## amorphous InGaZnO4 (a-InGaZnO4), Zn atom (bonded to 4 O; 3.88 Å from the defect) at interstitial H (charge +1; as a hydroxyl; nearest metals Zn at 2.3 Å, Zn at 2.3 Å, Zn at 2.6 Å, Zn at 2.6 Å and In at 2.8 Å)
r2SCAN results
remark: not checked against measurements; a learned potential made the glass; without the cell's charged background, about 0.2 eV higher per unit of positive charge; with the core hole its sign may differ
Zn 1s binding energy shift in the initial-state approximation, relative to the Zn mean in the pristine film: 0.40 eV
defect-induced initial-state shift in the Zn 1s binding energy of the same atom: -0.04 eV

## amorphous Ga-Zn mixed oxide with a molar Ga-to-Zn ratio of 1:5, Zn atom (bonded to 4 O; 2.75 Å from the defect) at an O vacancy holding two H (charge +2; as one H on metal and a hydroxyl; the missing O was bonded to 4 Zn; nearest metals Zn at 2.1 Å, Zn at 2.2 Å, Zn at 2.3 Å, Zn at 2.8 Å and Zn at 3.7 Å)
r2SCAN results
remark: not checked against measurements; a learned potential made the glass; without the cell's charged background, about 0.2 eV higher per unit of positive charge; with the core hole its sign may differ
Zn 1s binding energy shift in the initial-state approximation, relative to the Zn mean in the pristine film: 0.44 eV
defect-induced initial-state shift in the Zn 1s binding energy of the same atom: 0.31 eV